Within ωB97M-V//ωB97X-D3(BJ), the ionizing electron–Ni(CO)3(PF3) collision producing Ni(CO)2(PF3) + CO⁺ + 2e in the gas phase (remark: not checked against measurements) is found to have an E_th (thermochemical, 0 K) of 15.33 eV.

the gas-phase dissociative electron attachment e⁻ + tBuCOOH → (CH3)3CCO2⁻ + H (parent molecule: pivalic acid) was studied in PBE0-D3(BJ)//ωB97X-D3(BJ) (remark: not checked against measurements), where its E_th (thermochemical, 0 K) equals 1.28 eV.

Within CCSD(T)//ωB97X-D3(BJ), the gas-phase dissociative ionization e⁻ + Al(NMe2) → Al + NMe2⁺ + 2 e⁻ (remark: not checked against measurements; a ground state's spin is unsure; the ion is taken intact, though it has a lower isomer) is found to have an E_th (thermochemical, 0 K) of 12.75 eV.

the gas-phase dissociative ionization e⁻ + MePO3H2 → CH3PO2OH + H⁺ + 2 e⁻ (parent molecule: methylphosphonic acid) was studied in PBE0-D3(BJ)//ωB97X-D3(BJ) (remark: not checked against measurements), where its E_th (thermochemical, 0 K) equals 18.23 eV.

Within B2GP-PLYP-D3(BJ)//ωB97X-D3(BJ), the gas-phase dissociative ionization e⁻ + InCl2(NSi2H6) → InCl2 + NSi2H6⁺ (rearranged) + 2 e⁻ (remark: not checked against measurements) is found to have an E_th (thermochemical, 0 K) of 9.03 eV.

Within PBE0-D3(BJ)//ωB97X-D3(BJ), the gas-phase dissociative electron attachment e⁻ + HfCp(OMe) → HfCp + OCH3⁻ (remark: not checked against measurements) is found to have an E_th (thermochemical, 0 K) of 3.73 eV.

Within ωB97M-V//ωB97X-D3(BJ), the ionizing electron–Al(CF3)Cl collision producing AlCl + CF3⁺ + 2e in the gas phase (remark: not checked against measurements) is found to have an E_th (thermochemical, 0 K) of 10.09 eV.

Within PBE0-D3(BJ)//ωB97X-D3(BJ), the gas-phase dissociative electron attachment e⁻ + SeOBr2 → SeBr2⁻ + O (remark: not checked against measurements) is found to have an E_th (thermochemical, 0 K) of 0.98 eV.

the gas-phase ion-pair formation e⁻ + AlH2(hmds) → AlH2⁺ + hmds⁻ + e⁻ (hmds: bis(trimethylsilyl)amido) was studied in B2GP-PLYP-D3(BJ)//ωB97X-D3(BJ) (remark: not checked against measurements), where its E_th (thermochemical, 0 K) equals 9.29 eV.

Within ωB97M-V//ωB97X-D3(BJ), the gas-phase dissociative ionization e⁻ + Si(nPr)F3 → SiF3 + nPr⁺ (rearranged) + 2 e⁻ (remark: not checked against measurements) is found to have an E_th (thermochemical, 0 K) of 11.35 eV.

Within r2SCAN-D4//ωB97X-D3(BJ), the gas-phase ion-pair formation e⁻ + LaCp2 → LaCp⁺ + Cp⁻ + e⁻ (remark: not checked against measurements) is found to have an E_th (thermochemical, 0 K) of 7.25 eV.

Within r2SCAN-D4//ωB97X-D3(BJ), the gas-phase dissociative ionization e⁻ + GaBr3(thf) → GaBr3⁺ + THF + 2 e⁻ (thf: tetrahydrofuran) (remark: not checked against measurements) is found to have an E_th (thermochemical, 0 K) of 11.33 eV.

the gas-phase dissociative electron attachment e⁻ + GaBr → Ga + Br⁻ was studied in B2GP-PLYP-D3(BJ)//ωB97X-D3(BJ) (remark: not checked against measurements), where its E_th (thermochemical, 0 K) equals 0.95 eV.

Within B2GP-PLYP-D3(BJ)//ωB97X-D3(BJ), the gas-phase ion-pair formation e⁻ + c-C6H12 → C6H11⁺ (SMILES [CH]1CCCCC1) + H⁻ + e⁻ (parent molecule: cyclohexane) (remark: not checked against measurements) is found to have an E_th (thermochemical, 0 K) of 10.60 eV.

Within PBE0-D3(BJ)//ωB97X-D3(BJ), the gas-phase dissociative ionization e⁻ + CuCp(py) → CuCp⁺ + pyridine + 2 e⁻ (py: pyridine) (remark: not checked against measurements) is found to have an E_th (thermochemical, 0 K) of 9.08 eV.

Within ωB97M-V//ωB97X-D3(BJ), the gas-phase ion-pair formation e⁻ + CuCl(C2Me2) → CuCl⁻ + MeC≡CMe⁺ + e⁻ (C2Me2: 2-butyne) (remark: not checked against measurements) is found to have an E_th (thermochemical, 0 K) of 9.63 eV.

Within ωB97M-V//ωB97X-D3(BJ), the gas-phase dissociative electron attachment e⁻ + TaF4Cl → TaF4 + Cl⁻ (remark: not checked against measurements) is found to have an E_th (thermochemical, 0 K) of 0.66 eV.

the gas-phase dissociative electron attachment e⁻ + MgH(OEt) → Mg(OEt)⁻ + H was studied in PBE0-D3(BJ)//ωB97X-D3(BJ) (remark: not checked against measurements), where its E_th (thermochemical, 0 K) equals 1.60 eV.

the gas-phase dissociative ionization e⁻ + PCl2(SMe) → PCl2 + SMe⁺ + 2 e⁻ was studied in r2SCAN-D4//ωB97X-D3(BJ) (remark: not checked against measurements), where its E_th (thermochemical, 0 K) equals 11.61 eV.

the gas-phase dissociative electron attachment e⁻ + MoMeF → MoMe⁻ + F was studied in CCSD(T)//ωB97X-D3(BJ) (remark: not checked against measurements), where its E_th (thermochemical, 0 K) equals 4.52 eV.

Within B2GP-PLYP-D3(BJ)//ωB97X-D3(BJ), the gas-phase dissociative ionization e⁻ + CrCp → Cr + Cp⁺ + 2 e⁻ (remark: not checked against measurements) is found to have an E_th (thermochemical, 0 K) of 10.70 eV.

the gas-phase dissociative ionization e⁻ + BH(NHMe)2 → B(NHMe)2⁺ + H + 2 e⁻ was studied in CCSD(T)//ωB97X-D3(BJ) (remark: not checked against measurements), where its E_th (thermochemical, 0 K) equals 9.96 eV.

the gas-phase dissociative ionization e⁻ + AsH2Et → AsHEt + H⁺ + 2 e⁻ was studied in PBE0-D3(BJ)//ωB97X-D3(BJ) (remark: not checked against measurements), where its E_th (thermochemical, 0 K) equals 16.65 eV.

the dissociative attachment process e + MoOCl2 → O⁻ + MoCl2 in the gas phase was studied in r2SCAN-D4//ωB97X-D3(BJ) (remark: not checked against measurements), where its E_th (thermochemical, 0 K) equals 5.29 eV.

Within ωB97M-V//ωB97X-D3(BJ), the gas-phase ion-pair formation e⁻ + SnHEt3 → SnEt3⁺ + H⁻ + e⁻ (remark: not checked against measurements) is found to have an E_th (thermochemical, 0 K) of 8.56 eV.

Within r2SCAN-D4//ωB97X-D3(BJ), the gas-phase dissociative ionization e⁻ + SnF4(NMe3) → SnF4⁺ + NMe3 + 2 e⁻ (remark: not checked against measurements) is found to have an E_th (thermochemical, 0 K) of 15.14 eV.

the electron-impact fragmentation of SiBrI gas into the cation SiI⁺ and the atomic anion Br⁻ was studied in CCSD(T)//ωB97X-D3(BJ) (remark: not checked against measurements), where its E_th (thermochemical, 0 K) equals 7.45 eV.

Within CCSD(T)//ωB97X-D3(BJ), the electron-impact fragmentation of MnS2 gas into the cation MnS⁺ and the atomic anion S⁻ (remark: not checked against measurements) is found to have an E_th (thermochemical, 0 K) of 8.87 eV.

the reaction ReOF3(g) + e⁻ → ReF3⁺(g) + O(g) + 2e⁻ was studied in B2GP-PLYP-D3(BJ)//ωB97X-D3(BJ) (remark: not checked against measurements), where its E_th (thermochemical, 0 K) equals 15.29 eV.

Within PBE0-D3(BJ)//ωB97X-D3(BJ), the gas-phase dissociative electron attachment e⁻ + MoCpCl(CO)3 → MoCp(CO)3 + Cl⁻ (remark: not checked against measurements) is found to have an E_th (thermochemical, 0 K) of -0.44 eV.

the gas-phase ion-pair formation e⁻ + Ru(CO)2 → Ru(CO)⁻ + CO⁺ + e⁻ was studied in CCSD(T)//ωB97X-D3(BJ) (remark: not checked against measurements; spin-contaminated), where its E_th (thermochemical, 0 K) equals 14.57 eV.

Within CCSD(T)//ωB97X-D3(BJ), the gas-phase dissociative electron attachment e⁻ + ZrCl2(OMe) → ZrCl(OMe)⁻ + Cl (remark: not checked against measurements) is found to have an E_th (thermochemical, 0 K) of 4.23 eV.